First-principles data

crystal & symmetry & system & theory & remark & result \\
\hline
Ba2EuCaMg2 & I4/mmm, no. 139 & - & r2SCAN meta-GGA & not the ground state & calculated E_gap 0.0 eV \\
SrCa2Mg6Sb6 & P-31m & - & DFT (PBEsol) & - & electron effective mass 0.29 m_e \\
BaMgOPo & P63mc, no. 186 & (0001) biaxial strain, ε = +2% & HSE06 hybrid DFT & without LO-TO splitting & highest optical phonon frequency at Γ 636 cm-1 \\
V6ZnSb & Pm-3, no. 200 & - & r2SCAN meta-GGA & - & volume per atom 14 Å3/atom \\